Q: What does PET-OMAD-S (machine-learned potential) give for trigonal Al$_{6}$AsN$_{5}$ [P31m]?
A: The compression modulus is 164 GPa.

Task: estimate the HSE12s result for a (100) slab of monoclinic Al$_{5}$Ga$_{2}$N$_{7}$ [C2/m] (9.1 Å thick film) (remark: doubtful: the cells may differ in a second way, such as a distortion that only some of them made, so their differences needn't come from the stated change).
Answer: calculated direct gap E$_{g}$,dir 3.462 eV

Task: estimate the HSE06 result for a neutral N interstitial in MnPt5P [P4/mmm] (28-atom cell).
Answer: N(E) within ~0.4 eV of E$_{F}$ 0.255 states/eV per atom, spin polarization near the Fermi level 0.14 %, total spin magnetic moment of the cell 18.77 Bohr magnetons and maximum local spin moment 4.444 Bohr magnetons

Q: What does PBEsol give for a (001) slab of monoclinic IrAsTe [P2$_{1}$/c] (6.2 Å thick film)?
A: The surface energy is 0.98 J/m^2.

Q: What does HSE06 give for a sheet of Pb3CdSSe3 [Imm2] (2 layers) (remark: doubtful)?
A: The ionization energy is 4.82 eV.

Q: What does optB88-vdW give for a copper substitutional on tin in monoclinic SnGe$_{6}$Se$_{3}$Te$_{4}$ [Cm] (1 out of 4) (remark: doubtful: it includes the strain energy of another functional's geometry)?
A: The substitution energy E$_{sub}$ is 1.01 eV.

Q: What does PBEsol give for O substituting for N in La6In2N [Fm-3m] (1 in 4)?
A: The N(E) within ~0.4 eV of E$_{F}$ is 1.066 states/eV per atom.

Task: estimate the HSE06 result for trigonal GaB$_{3}$N$_{3}$P [P3m1].
Answer: heat of formation -0.35 eV/atom

Q: What does HSE06 give for a (11-20) slab of hexagonal NaIBr$_{2}$ [P6$_{3}$/mmc] (11.5 Å thick film)?
A: The mean distance to the closest neighbouring atom is 2.769 angstrom, the distance between the top and bottom atomic planes of the slab is 9.484 angstrom and the min. internuclear distance is 2.696 angstrom.

Task: estimate the HSEsol result for a (001) film of In$_{2}$IrSr (thickness ≈ 8 Å, Ga substituted for the outermost In).
Answer: calculated bandgap energy 0.00 eV

Q: What does r2SCAN give for a (110) slab of monoclinic Ni$_{5}$Pt$_{4}$ [C2/m] (13.3 Å thick film)?
A: The magnetization M is 0.70 μB/atom.

Q: What does r2SCAN+rVV10+SOC give for neutral cadmium on the lead site in monoclinic Sn$_{2}$CdPbTe$_{4}$ [P2/m] (32-atom supercell, elemental reference states) (remark: doubtful: it includes the strain energy of another functional's geometry)?
A: The energy of formation is 0.12 eV.

Task: estimate the MGGAC result for an antimony substitutional on germanium in orthorhombic Sc$_{4}$GeTe$_{3}$ [Cmmm] (1 out of 4).
Answer: N(E) within ~0.4 eV of E$_{F}$ 0.511 states/eV per atom

Q: What does r2SCAN give for the (100) surface of ScInN2 [Pmma] (11.3 Å film)?
A: The CBM depth below vacuum is 3.80 eV.

Q: What does r2SCAN give for a magnesium substitutional on iron in cubic FeNaFr$_{2}$Cl$_{6}$ [Fm-3m] (1 out of 4)?
A: The unit-cell edge length a is 10.47 angstrom, the average bond length at the dopant site (6 nearest neighbors) is 2.525 angstrom and the volume change per atom is 0.683 %.

Q: What does r2SCAN+SOC give for a neutral In-on-La antisite (next to 2 In and 10 La) in La7In [Fm-3m] (32-atom cell, La-rich)?
A: The energy of formation is 0.49 eV.